Computed values

| compound | space group | system | method | remark | defect formation energy [eV] |
|---|---|---|---|---|---|
| scheelite scandium vanadate | - | neutral Sc vacancy (Vac_Sc), 24-atom cell, from the pure elements | DFT (PBEsol) | - | 13.74 |
| Ga2LaSr | P-1, no. 2 | neutral native Sr interstitial (Sr_i), 32-atom cell, from the pure elements | vdW-DF-cx | doubtful: it includes the strain energy of another functional's geometry | 1.57 |
| ordered W0.25Mo0.75STe | Pmm2, no. 25 | neutral Te vacancy (V_Te) (next to 2 Mo and 1 W), 24-atom cell, from the pure elements | r2SCAN+rVV10 | - | 2.84 |
| HfSnO4 | Cmmm | neutral O interstitial, 48-atom cell, from the pure elements | OFR2 | doubtful: it includes the strain energy of another functional's geometry | 1.53 |
| HfPd2P2 | P-3m1 | neutral Pd vacancy, 30-atom cell, from the pure elements | DFT-LDA | doubtful: it includes the strain energy of another functional's geometry | 1.47 |
| ordered Mg0.375Zn0.625S0.625Te0.375 | P3m1, no. 156 | neutral Zn vacancy (V_Zn) (site 3 of 5), 48-atom cell, from the pure elements | SevenNet-0 (machine-learned potential) | - | 2.94 |
| BiAg6Mg | P-6m2, no. 187 | neutral Ag vacancy (V_Ag) (site 1 of 2), 24-atom cell, from the pure elements | r2SCAN meta-GGA | - | 0.41 |
| Ga4Cu3IrSr2 | P-4m2, no. 115 | neutral Cu vacancy (V_Cu) (4-fold site), 30-atom cell, from the pure elements | BEEF-vdW | doubtful: it includes the strain energy of another functional's geometry | 0.42 |